DFT results

Al on Zr's site next to Hf on Zr's site in monoclinic ZrO2 (P21/c) (charge 0, spin 1/2, about C1 symmetry, nucleus: Zr with 7 O at 2.05 to 2.32 Å, 2.32 Å from the atom with the most spin) was studied in PBEsol on HSE06 geometries (remark: a lower, rearranged state exists), where its e²qQ/h (⁹¹Zr) equals -34.5 MHz and its integrated spin magnetization in the atom's Voronoi volume equals -0.011 electrons. Within r2SCAN on HSE06 geometries, the Si-N pair (Si_Hf–N_O) in ZrHfO4 (#7) (polar orthorhombic phase, Hf and Zr in alternate (001) planes, charge +2, spin 1/2, on the O site with 2 Hf and 2 Zr at a mean 2.19 Å, about C1 symmetry, nucleus: Zr with 6 O at 2.00 to 2.17 Å and 1 N at 2.39 Å, 2.39 Å from the atom with the most spin) is found to have an e²qQ/h (⁹¹Zr) of 34.1 MHz and an integrated spin magnetization in the atom's Voronoi volume of -0.005 electrons.